formula; symmetry; method; energy of formation [eV/atom]
InSb2Se4Br; C2/m, monoclinic; BEEF-vdW; -0.42